{"compound": "orthorhombic Hf0.5Zr0.5O2(100) slab supported on non-crystalline Al2O3", "system": "Hf atom (bonded to 6 O at 2.01 to 2.22 Å; 2.2 Å from the defect's centre; 1.1 Å into the orthorhombic Hf0.5Zr0.5O2 from the interface) at an O vacancy (charge +2; at the interface) in a stack", "method": "PBEsol ΔSCF on HSE06 geometries", "remark": "atoms' shifts narrowly missed their lab check; one small model of the interface; the alloy is an ordered stand-in; the frozen core made Hf's shifts 21% too large in test molecules", "Hf 4f CLS vs. the same atom with the defect absent [eV]": 0.77, "Hf 4f initial-state shift referenced to the same atom without the defect [eV]": 0.76, "ΔEB^final(Hf 4f), screening term only, vs. the same atom without the defect [eV]": 0.01}
{"compound": "bare bixbyite In2O3(111)", "system": "surface In atom (bonded to 5 O, and to Cl of the adsorbate; 0.8 Å below the adsorbate-free surface's top heavy atom; one of 2 alike) beside reacted SiCl4 (split into Cl3Si (on O) and Cl (on In)), coverage 0.56 per nm²", "method": "HSE06 ΔSCF on r2SCAN+rVV10 geometries", "remark": "its lab check passed, but had no case like this; other products may be lower", "ΔBE(In 3d5/2) vs. the substrate peak [eV]": -0.05}
{"compound": "Zn on Ti's site in amorphous TiB2", "system": "mean over sites", "method": "r2SCAN", "remark": "not checked against measurements; a learned potential made the glass; some hops differ from the host atom's; sites were chosen for an easy hop of the host's atom", "vacancy binding energy, Eb, with a neighbouring Ti vacancy (positive if attractive) [eV]": 0.10, "excess activation energy of vacancy-mediated hopping over Ti's own (hop barrier difference less vacancy binding) [eV]": -1.28}
{"compound": "reaction CH2CHCC* + O* → CHCHCC* + OH* on the Rh(100) surface", "method": "rev-vdW-DF2", "C-H separation at the saddle point for the dissociating bond [angstrom]": 1.35, "transition-state H–O distance for the bond being formed [angstrom]": 1.33, "imaginary frequency of the transition state (magnitude, rigid slab) [cm^-1]": 1436, "net Bader charge on the adsorbate in the activated complex [e]": -1.14, "zero-point energy contribution to the forward activation barrier [eV]": -0.14}
{"compound": "monoclinic hafnium dioxide", "system": "Sr-for-Hf substitution next to a Si-for-Hf substitution, charge -2, atom: O with 1 Si at 1.66 Å, 1 Hf at 2.08 Å and 1 Sr at 2.41 Å, 1.7 Å from the defect", "method": "r2SCAN ΔSCF", "remark": "such values missed their lab check", "ΔEB(O 1s) relative to the same site in the perfect lattice [eV]": 0.13, "O 1s core-level binding energy shift relative to the average over O sites in the perfect crystal [eV]": -0.11, "initial-state term of ΔEB(O 1s) (defective minus perfect crystal, same site) [eV]": -0.23, "final-state contribution to the O 1s core-level shift relative to the same site in the perfect crystal [eV]": 0.36}
{"compound": "BAs", "space_group": "F-43m", "system": "in shear on (110) along [1-10], other stresses relaxed", "method": "PBEsol", "τ_true(γ = 1.4%) [GPa]": 1.45, "τ_true(γ = 3.5%) [GPa]": 3.60, "τ_true(γ = 7%) [GPa]": 7.13, "τ_true(γ = 10.5%) [GPa]": 10.4, "τ_true(γ = 14%) [GPa]": 13.3, "τ_true(γ = 17.5%) [GPa]": 15.7}
{"compound": "hexagonal lanthanum(III) oxide", "system": "Cu-for-La substitution, charge +1, spin 1/2, about C1 symmetry, nucleus: La with 7 O at 2.33 to 2.81 Å, 2.81 Å from the atom with the most spin", "method": "DD-PBE0 on HSE06 geometries", "remark": "a lower, rearranged state exists; the isotropic part lacks core polarization", "¹³⁹La isotropic hyperfine coupling constant [MHz]": -12.5, "anisotropic HF constant b of ¹³⁹La (defined by A∥ = a + 2b) [MHz]": -0.80}
{"compound": "gaseous InH(NH3)", "system": "name: amminehydridoindium", "method": "binary-encounter-Bethe (BEB) theory on G0W0 levels//ωB97X-D3(BJ)", "remark": "this method missed its lab check", "total electron-impact ionization cross section at the peak [Å²]": 9.15}
{"compound": "α-cristobalite SiO2(101) with 4.9 single silanols per nm²", "system": "C atom (in C9H21O3Ti; bonded to H, O and 2 C; one of 3 alike) of the adsorbed product of the step O-SiMe3* + Ti(OiPr)4 → O-Ti(OiPr)3* + SiMe3(OiPr) (earlier: SiMe3(NMe2) binds at O-H and loses NMe2 as HNMe2), coverage 0.61 per nm²", "method": "r2SCAN ΔSCF on r2SCAN+rVV10 geometries", "remark": "its lab check passed, but had no case like this; the product may have lower forms", "C 1s BE (vs. E_vac of the adsorbate-free surface, one-point calibration to experiment) [eV]": 292.15}
{"compound": "ordered Hf0.5Zr0.5O2", "space_group": "Pc", "system": "interstitial H next to an Y-for-Hf substitution, polar orthorhombic phase, Hf and Zr in alternate (001) planes, charge +1, spin 1/2, about C1 symmetry, nucleus: Zr with 7 O at 2.06 to 2.24 Å, 2.16 Å from the atom with the most spin", "method": "HSE06", "CQ(⁹¹Zr) [MHz]": 29.9, "quadrupole asymmetry parameter": 0.21, "net unpaired spin inside the atomic Voronoi polyhedron [electrons]": -0.022, "atomic s spin population ρs (PAW sphere) [electrons]": -0.003, "p-projected spin magnetization within the atom's PAW sphere [electrons]": -0.001, "integrated d spin density inside the atomic PAW sphere [electrons]": -0.016}
{"compound": "MoSi2", "space_group": "I4/mmm", "system": "Co migration by the vacancy mechanism, on Si's site, paired with a vacancy of Si", "method": "RPBE on r2SCAN geometries", "remark": "not checked against measurements; may not be converged with the cell's size", "vacancy–solute binding energy, positive for attraction [eV]": -0.02}
{"compound": "Ge-O scission by HCl (aqueous, Ge cluster model Ge(GeH3)3-OH)", "system": "3 more waters included explicitly, 1 mol dm⁻³ etchant with its components already associated, proceeds directly with no adduct", "method": "r2SCAN-D4/SMD//B3LYP-D4", "remark": "this method missed its lab check; a deeper minimum may come first, from which it would be higher", "Gibbs free energy barrier at 25 °C (largest rise from the reactants or any preceding minimum) [kJ mol⁻¹]": 28.0}
{"compound": "wurtzite aluminium nitride", "system": "Sc-for-Al substitution next to a Hf-for-Al substitution, charge -1, spin 1, about Cs symmetry, nucleus: Al with 4 N at 1.87 to 1.92 Å, 4.63 Å from the atom with the most spin", "method": "r2SCAN on HSE06 geometries", "remark": "the sign means little, as η is near 1", "²⁷Al quadrupolar coupling constant [MHz]": -1.58}
{"compound": "gaseous AsHEt", "system": "name: ethylhydridoarsenic", "method": "binary-encounter-Bethe (BEB) theory on G0W0 levels//ωB97X-D3(BJ)", "remark": "not checked against measurements", "total electron ionization cross section at 10 eV [Å²]": 0.224, "total electron ionization cross section at 12 eV [Å²]": 0.871, "total electron ionization cross section at 15 eV [Å²]": 2.26, "total electron ionization cross section at 20 eV [Å²]": 4.82, "total electron ionization cross section at 30 eV [Å²]": 8.25, "total electron ionization cross section at 50 eV [Å²]": 10.6}
{"compound": "gold dialuminide", "space_group": "Fm-3m", "system": "Ga diffusing by the vacancy mechanism, substitutional on the Al site, paired with V_Al", "method": "r2SCAN", "remark": "not checked against measurements; activation energies built on it missed their lab check", "migration barrier in all three dimensions [eV]": 1.12, "maximum saddle-point energy of the dopant-moving jumps, with the lowest dopant–vacancy pair as zero [eV]": 0.88}
{"compound": "*SiCl2CH3 → *CH3 + *SiCl2 on the Si-terminated (110) facet of Mo5Si3", "method": "rev-vdW-DF2", "remark": "this method missed its lab check", "barrier height from the adsorbed reactant to the transition state [eV]": 1.21}